Computed values

Q: What does DFT-HSE06 give for an O vacancy near the interface of HfO2/SiO2 on Si(001) (model 2) (1.6 Å into the amorphous SiO2 from interface 3, the second interface of SiO2 with HfO2, at a site bonded to 1 Hf + 2 Si, Fermi level at the VBM of Si, against O2 molecules) (remark: one site in one model; not checked against measurements)?
A: The defect formation energy in charge state +1 is 7.44 eV and the defect formation energy in charge state 0 is 5.67 eV.

Q: What does r2SCAN ΔSCF on r2SCAN+rVV10 geometries give for a C atom (bonded to 3 H and C; one of 8 alike) of intact adsorbed Hf(NEt2)4 on bare Mo(110) (coverage 0.65 per nm²) (remark: its lab check passed, but had no case like this)?
A: The C 1s binding energy (referenced to the Fermi level, calibrated to one measured line) is 285.01 eV.

Q: What does r2SCAN+rVV10 give for the β-Si3N4(10-10) surface bearing 4.5 NH2 and 4.5 NH per nm², with 3.0 HCl per nm² adsorbed (A = 1.32 nm² per surface cell) (remark: from a provisional projection)?
A: The mean ICOHP of the intact N–Si back bonds before modification, for surface N bonded to 1 H of the added atoms is -8.27 eV and the ⟨ICOHP⟩ of intact N–Si backbonds, after modification, surface N with 1 added H is -6.55 eV.

Task: estimate the harmonic transition-state theory on optB88-vdW//rev-vdW-DF2 result for the reaction RhH(CO)4* → Rh(CO)4* + H* on Rh(111) (remark: the same calculation in rev-vdW-DF2 missed its lab check on barriers; it probably has a faster way to split).
Answer: log10 of the reactive sticking probability at 300 °C 0.0

Q: What does RPBE//rev-vdW-DF2 give for CH3CCH(a) → CH2CCH(a) + H(a) on the Al-terminated (100) face of NiAl (remark: not checked against measurements)?
A: The ΔE of reaction with adsorbates at infinite separation is -0.11 eV.

Task: estimate the PBEsol on HSE06 geometries result for a Ga dangling bond (backed by three As) with added F (charge 0; 0.6 Å into the In0.5Ga0.5As from the interface; nearest its centre are F at 1.0 Å, Ga at 1.0 Å and As at 2.5 Å) in a stack of In0.5Ga0.5As(110) with an overlayer of Al2O3 (remark: atoms' shifts narrowly missed their lab check; one small model of the interface; the alloy is an ordered stand-in).
Answer: initial-state O 1s core-level shift (CLS) in binding energy due to the defect for a single atom at 3.3 Å from its centre (3rd highest in value of 3 inequivalent sites there) -0.55 eV, defect-induced chemical shift of the oxygen 1s binding energy (initial state, one atom, 2nd highest value among 3 environments at 3.3 Å from the defect centre) -0.46 eV, defect-induced O 1s BE shift without final-state effects (one atom 3.3 Å from the defect center, maximum signed value of the 3 site types there) -0.02 eV, defect-induced initial-state Al 2p CLS of a single atom at 3.3 Å from the centre of the defect -0.09 eV, defect-induced initial-state Ga 2p CLS of a single atom at 3.5 Å from the centre of the defect -0.05 eV and defect-induced initial-state O 1s CLS of a single atom at 3.5 Å from the centre of the defect -0.02 eV

Task: estimate the HISS result for an O vacancy with added H and OH near the interface of GeO2 on Ge(001) (z = 0.4 Å into amorphous GeO2, with z = 0 at interface 1) (remark: one site in one model; shallow levels aren't counted; a lower structure may be missing).
Answer: stable charge state at the Ge VBM 2 e and defect charge state with the Fermi level at the Ge conduction band edge 0.00 e

Task: estimate the harmonic transition-state theory on r2SCAN+rVV10//rev-vdW-DF2 result for the reaction NH3* → NH2* + H* on Ru(0001) precovered with 1.3 hfac per nm² (1.59 nm² cell, hfac: hexafluoroacetylacetonate) (remark: the same calculation in rev-vdW-DF2 missed its lab check on clean surfaces' barriers).
Answer: log10 of the rate constant of the forward reaction in s⁻¹ at 200 °C -1.6, log10 of the rate constant of the forward reaction in s⁻¹ at 300 °C 1.1, log10 of the rate constant of the forward reaction in s⁻¹ at 400 °C 3.0 and 300 °C reverse rate constant per site at unit coverages, log10(k/s⁻¹) 1.4

Task: estimate the r2SCAN+rVV10 on rev-vdW-DF2 geometries result for an ordered monolayer of the carboxylic acid C12H25NO2 (R-COOH → RCOO* + ½ H2, R = 11-aminoundecyl) on bare W(110) substrate (3.54 molecules per square nanometre, with 1 in the computational cell) (remark: not checked against measurements; a carboxylate has bent over, and binds through its carbon too).
Answer: ΔE_rxn per molecule (vs uncoated surface + gas, negative if favourable) -3.34 eV

Task: estimate the r2SCAN-D4//ωB97X-D3(BJ) result for the gas-phase ligand exchange Cu(acac)2 + SiH(CH3)3 → CuH(acac) + Si(CH3)3(OC(CH3)(CHC(CH3)(O))) (acac: acetylacetonate) (remark: not checked against measurements).
Answer: 298 K reaction enthalpy 106.8 kJ/mol

Q: What does rev-vdW-DF2 give for the band of the antisymmetric Si-H stretch of SiH2 bonded to two O (one mode per cell) at the reacting site after the step O-SiH2(NEt2)* + H2O → O-SiH2(OH)* + HNEt2 (earlier: SiH2(NEt2)2 binds at O-H and loses NEt2 as HNEt2) on OH-terminated amorphous InGaZnO4 (6.9 OH nm⁻²) (A_cell = 1.2 nm²) (remark: such values missed their lab check in r2SCAN+rVV10; one small patch, and a learned potential made the glass; the product may have lower forms)?
A: The ν̃_harm is 2059 cm^-1.

Task: estimate the RPBE-D3//r2SCAN+rVV10 result for pyridine adsorbate on pristine GaP(110) (molecular adsorbate, areal density 0.80 nm⁻²) (remark: the same calculation in r2SCAN+rVV10 missed its lab check).
Answer: adsorption energy, defined as E(adsorbate/surface) − E(surface) − E(free adsorbate) -1.14 eV

Q: What does DD-PBE0 on HSE06 geometries give for Al on Ga's site next to Cd on Ga's site in wurtzite GaN (P63mc) (charge 0, spin 1/2, about Cs symmetry, nucleus: Al with 4 N at 1.85 to 1.91 Å, part of the defect, 3.38 Å from the atom with the most spin) (remark: the isotropic part lacks core polarization)?
A: The ²⁷Al isotropic hyperfine coupling constant is -2.34 MHz and the b(²⁷Al) = (A∥ − A_iso)/2 is -0.31 MHz.

Q: What does DFT-HSE06 give for a Cu atom occupying a Ti lattice site in tetragonal SrTiO3 (I4/mcm) (spin magnetic moments of 1 and 2 μB in charge states 0 and -1, respectively, metastable in charge state 0) (remark: may be a broken-symmetry spin state; depends on the cell's size; the host itself traps this carrier about as well; may include a distortion of the host itself)?
A: The ε(0/-) − Ev is 0.17 eV and the Ec − ε(0/-) is 3.18 eV.

Task: estimate the r2SCAN+rVV10 result for an unsupported (001) nanosheet comprising 6 cationic layers of orthorhombic Pca21-ZrO2 (bulk P ∥ c, 1×2 cell, 2 × [OH⁻(ads) on the +P face, H⁺(ads) on the −P face] + 2 Al_Zr + 1 V_O per 53 Å² cell, central layers doped) (remark: not checked against measurements; the doped film is only metastable).
Answer: average bond-vector change from doping in cation layer 1, counting from the positively polarized face 0.31 angstrom, average bond-vector change from doping in cation layer 2, counting from the positively polarized face 0.43 angstrom, average bond-vector change from doping in cation layer 3, counting from the positively polarized face 0.64 angstrom, average bond-vector change from doping in cation layer 4, counting from the positively polarized face 0.13 angstrom, average bond-vector change from doping in cation layer 5, counting from the positively polarized face 0.10 angstrom and average bond-vector change from doping in cation layer 6, counting from the positively polarized face 0.04 angstrom

Task: estimate the r2SCAN with semicore states result for an O atom (bonded to 1 Ga and 3 Zn at 1.92 to 2.09 Å) in amorphous Ga-Zn oxide (Ga:Zn = 1:1) (defect-free, quenched sample 5) (remark: such values missed their lab check; a learned potential made the glass).
Answer: C_Q(¹⁷O) -2.51 MHz